DFT results

Task: estimate the r²SCAN result for NbPt2 deposited on AlN(0001).
Answer: specific interface energy γi 2.08 J m-2

Task: estimate the r2SCAN with HSE06 band edges result for VPt3 deposited on AlAs(001) (remark: this method failed its lab check).
Answer: φBn 0.92 eV and φBp 1.07 eV

Q: What does r²SCAN give for Ti2N deposited on Si(110)?
A: The specific interface energy γi is 1.08 J m-2.

Q: What does r2SCAN+rVV10 give for ThP(100) on a CdZnTe2(001) [zincblende (100)] substrate?
A: The smallest cross-interface atomic separation is 2.34 Å and the interface dipole is -1.12 eV.